compound & space group & case & functional & remark & result & experiment \\
\hline
ordered SrMg₀.₂₅Zn₀.₇₅ & Pmm2 & Hf replacing Sr (Hf(Sr)) (next to 2 Mg and 5 Zn), substitution level 1/16 & WC & - & density of electronic states g(E) within roughly 0.4 eV on either side of the Fermi level 0.849 states/eV per atom & - \\
ordered KNa₀.₅Li₁.₅NiO₂ & C222 & - & HISS & - & magnetic moment per atom 0.17 Bohr magnetons per atom & - \\
GaSF & Pnnm & atomically thin sheet, 3 layers thick & rVV10 & - & electron effective mass m* 0.30 m₀ & - \\
ordered LaCuGe₀.₅Sn₀.₅ & P6̄m2 & neutral Ge antisite on the Sn site (Ge(Sn)), 24-atom cell, chemical potentials of the pure elements & r²SCAN & - & formation energy -0.26 eV & - \\
BaMg₂As₂ & I4/mmm & neutral As vacancy (V(As)), 45-atom cell, chemical potentials of the pure elements & AM05 & doubtful: it includes the strain energy of another functional's geometry & formation energy 2.84 eV & - \\
haydeeite (MgH₆Cu₃O₆Cl₂) & - & neutral Li interstitial (Liᵢ), supercell size: 36 atoms & r²SCAN & - & greatest distance moved by any host atom 0.680 angstrom & - \\
WRh3 & Pm-3m & (111) surface, 11.0 Å film & r2SCAN+SOC & - & density of electronic states g(E) within roughly 0.2 eV on either side of the Fermi level 0.713 states/eV per atom & - \\
Si₄C & C2/m & neutral Si vacancy (V(Si)) (site 3 of 4), Si-rich environment, 30 atoms per supercell & PET-MAD-S 1.6 (machine-learned potential) & - & formation energy 1.27 eV & - \\
Zr₃Te (110) & P4/mmm & 10.5 Å thin film & GGA-PBEsol & - & calculated bandgap energy 0.00 eV & - \\
AgAl₆ & R3̄m & - & SOGGA & - & density of electronic states g(E) within roughly 0.4 eV on either side of the Fermi level 0.337 states/eV per atom & - \\
alpha-boron & R3̄m & Co at a substitutional site (Co(B)) (7-fold site), substitution level 1/48 & LAK & - & calculated largest Eg near the Fermi energy 1.162 eV; calculated occupied-unoccupied gap 1.162 eV & undoped B (β-B, R-3m): band gap 1.5 eV \\
silver bismuth telluride & R3̄m & neutral Ag vacancy (V(Ag)), supercell size: 28 atoms & r²SCAN & - & average outward relaxation of the first-neighbor shell around the defect 0.074 angstrom; greatest distance moved by any host atom 0.095 angstrom & - \\
LaCoBN & P4/nmm & - & r²SCAN & - & average volume per atom 12.8 Å³/atom & - \\
Hf₂TiSnS₈ & C2/m & - & r²SCAN & - & calculated direct gap Eg,dir 0.752 eV & - \\
MgZr₃Pt₂PdIn₂ (010) & Amm2 & 19.6 Å thin film & r2SCAN+SOC & - & electron work function 4.09 eV & - \\
YCu₂O₄ & I4₁/a & Lu replacing Y (Lu(Y)), substitution level 1/4 & r²SCAN & - & ΔE_sub 0.18 eV & - \\
Ti₅Al₂C₂N & R3̄m & - & r2SCAN+SOC & - & density of electronic states g(E) within roughly 0.4 eV on either side of the Fermi level 0.373 states/eV per atom & - \\
ZnHfN₂ (112̄0) & R3̄m & 6.6 Å thin film & HSE & - & calculated direct gap Eg,dir 2.853 eV & - \\
LiRuO3 & R-3c & (11-20) surface, 10.1 Å film & GGA-PBEsol & - & electron work function 5.63 eV & - \\
c-sodium tetraselenophosphate & - & Sb replacing Se (Sb(Se)), substitution level 1/16 & r²SCAN & - & ΔE_sub 2.33 eV & - \\
Mo₃ReS₆Te₂ & Pmm2 & - & HSEsol & - & density of electronic states g(E) within roughly 0.4 eV on either side of the Fermi level 0.184 states/eV per atom & - \\
MgCd2Zn5O8 & Pm & neutral Cd vacancy (site 1 of 2), 32-atom cell, from the pure elements & r2SCAN+D3(BJ) & doubtful: it includes the strain energy of another functional's geometry & formation energy 5.14 eV & - \\
La₄InCl₅ & P1̄ & neutral interstitial Cl (Clᵢ), 30-atom cell, chemical potentials of the pure elements & HSE & doubtful: it includes the strain energy of another functional's geometry & formation energy -3.25 eV & - \\
BaZnSn & P63/mmc & (11-20) surface, 7.0 Å film & GAM & doubtful: it includes the strain energy of another functional's geometry & surface energy σ 0.51 J/m² & - \\
Ba₃Sr₂Pd & Immm & - & GGA-PBEsol & - & density of electronic states g(E) within roughly 0.2 eV on either side of the Fermi level 0.946 states/eV per atom & - \\
CaAg₂GeF₈ (010) & Cmmm & 7.6 Å thin film & GGA-PBEsol & - & calculated direct gap Eg,dir 1.893 eV & - \\
K₂MgH₃F & Immm & - & GGA-PBEsol & - & formation energy -0.99 eV per atom & - \\
SnSb₂Te₄ & R3̄m & Nb replacing Sb (Nb(Sb)), substitution level 1/8 & r2SCAN+rVV10 & - & total magnetic moment per cell 2 μ_B; maximum atom-resolved spin moment 1.642 μ_B & - \\
La2Ru3RhSi2P2 & C2 & - & SOGGA & - & density of electronic states g(E) within roughly 0.4 eV on either side of the Fermi level 0.438 states/eV per atom; ΔE_mix vs. I4mm LaRu₂SiP and I4mm LaRh₂SiP -5.039 meV per atom & - \\
Co3Zn & R-3m & - & HISS & - & calculated bandgap energy 0.00 eV & - \\
ordered PbSe₀.₃₇₅Te₀.₆₂₅ & P2/m & Bi replacing Te (Bi(Te)) (site 1 of 3), substitution level 1/10 & r2SCAN+rVV10 & doubtful: it includes the strain energy of another functional's geometry & ΔE_sub 1.71 eV & - \\
Fe₅Co₂Pt₂Ni & P4mm & - & r2SCAN+rVV10 & - & density of electronic states g(E) within roughly 0.2 eV on either side of the Fermi level 0.639 states/eV per atom; spin polarization P close to the Fermi level -59.33 %; maximum atom-resolved spin moment 3.333 μ_B & - \\